Formula & Theory & Remark & 0 K thermochemical limit for the reaction [eV] \\
\hline
the gas-phase dissociative ionization e⁻ + SiBr2 → SiBr + Br⁺ + 2 e⁻ & CCSD(T)//ωB97X-D3(BJ) & not checked against measurements & 15.30 \\
the gas-phase dissociative electron attachment e⁻ + Al(SiCl3)Cl2 → Al(SiCl3)Cl⁻ + Cl & PBE0-D3(BJ)//ωB97X-D3(BJ) & not checked against measurements & 2.22 \\
gas-phase negative ion formation via e⁻ + CoF$_{2}$Cl → CoFCl⁻ + F & ωB97M-V//ωB97X-D3(BJ) & not checked against measurements & 0.55 \\
the gas-phase dissociative electron attachment e⁻ + SeCl(SMe) → SeCl + SMe⁻ & ωB97M-V//ωB97X-D3(BJ) & not checked against measurements & 0.59 \\